{"compound": "Co9Ge4B2", "space_group": "I-42m, No. 121", "method": "r2SCAN", "Co 3d PDOS per atom integrated over occupied states": 7.9, "centre of gravity of the occupied Co 3d states with respect to the Fermi energy [eV]": -2.08, "Ge 4s PDOS per atom integrated over occupied states": 1.4, "centre of gravity of the occupied Ge 4s states with respect to the Fermi energy [eV]": -9.65, "Ge 4p PDOS per atom integrated over occupied states": 3.0, "centre of gravity of the occupied Ge 4p states with respect to the Fermi energy [eV]": -4.34}
{"compound": "Sr2NiMoO6", "space_group": "P21/c", "method": "r2SCAN+U shifted to the HSE06 gap", "n∞": 2.26, "electronic contribution to the dielectric constant": 5.11, "index of refraction at 589 nm": 2.37, "Δn(λ → ∞)": 0.009, "optical birefringence at 589 nm": 0.009, "Abbe number": 15}
{"compound": "EuSiN2", "space_group": "I-42d, No. 122", "method": "r2SCAN shifted to the HSE06 gap", "index of refraction at 589 nm for light polarized perpendicular to the c-axis": 2.62, "c-axis refractive index at 589 nm": 2.49}
{"compound": "CuSH", "space_group": "P21", "method": "r2SCAN with spin–orbit coupling", "valence-band spin-splitting energy [meV]": 8, "coefficient α of the SOC-induced valence-band spin splitting [eV Å]": 0.17, "SOC-induced conduction-band spin splitting [meV]": 8}